First-principles data

## Si(100)-(2×1):Cl (one Cl per dimer atom) after exchange of 3.4 Cl per nm² for F, one impact of a neutral 25 eV Ar atom, 0° incidence (along the normal), aimed 0.1 Å from the top Si atom, passing an F 1.5 Å above the top at 0.58 Å and an Si at the top at 0.10 Å, slab temperature 0 K
r2SCAN molecular dynamics results
remark: not checked against measurements; one trajectory, not a mean
exit energy of the reflected Ar: 0.93 eV
ratio of outgoing to incoming kinetic energy for scattered argon: 3.7 %
final polar angle of the scattered Ar atom relative to the surface normal: 21 °
Ar scattering angle on reflection (0 = undeflected): 159 °

## α-quartz SiO2(0001) with 9.7 geminal silanols per nm², after 6.3 exchanges per nm² of OH for Cl, one impact of a neutral 25 eV Ar atom, incident along the normal, aimed at a point 0.1 Å from the highest Si atom, on a line that passes 1.97 Å from Cl 2.7 Å above the top and 1.32 Å from H 1.7 Å above the top, slab at 0 K
r2SCAN molecular dynamics results
remark: not checked against measurements; the total energy wasn't well conserved; one trajectory, not a mean
exit energy of the reflected Ar: 0.86 eV
ratio of outgoing to incoming kinetic energy for scattered argon: 3.4 %
kinetic energy of the HCl (loose before the impact) ejected from the front: 1.69 eV
rotational and vibrational kinetic energy of the HCl (loose before the impact) ejected from the front (as it comes clear): 0.01 eV